| Compound | System | Method | Remark | Quadrupole coupling C_Q of ¹⁷O [MHz] | Field-gradient asymmetry η |
|---|---|---|---|---|---|
| melt-quenched amorphous InGaZnO4 (quench rate 270 K/ps) | O atom (bonded to 2 In, 1 Ga and 1 Zn; to 1 In, 1 Ga and 1 Zn without the defect; 3.88 Å from the defect) at an O vacancy (charge +2; the missing O was bonded to 2 In and 2 Zn; nearest metals Zn at 1.6 Å, Zn at 1.9 Å, In at 2.5 Å, In at 2.6 Å and Ga at 3.0 Å) | DFT-r2SCAN | such values missed their lab check; a learned potential made the glass; includes a lasting rearrangement of the glass; the sign means little, as η is near 1 | 3.07 | 0.92 |